Simulation summary

HfZrO4 in Cmmm, K on Hf's site | DD-RSH-CAM | dNN(K–O) at q = +1: 2.31 angstrom | K off-site displacement, q = +1: 0.55 angstrom | dNN(K–O) at q = 0: 2.31 angstrom | K off-site displacement, q = 0: 0.43 angstrom | dNN(K–O) at q = -2: 2.34 angstrom | K off-site displacement, q = -2: 0.18 angstrom
YAG (yttrium aluminum garnet), K_Al defect, at the 16a Wyckoff position with 6 O nearest neighbours, average distance 1.92 Å | DD-RSH-CAM (remark: this charge state isn't settled) | dNN(K–O) at q = +4: 2.34 angstrom | K off-site displacement, q = +4: 1.00 angstrom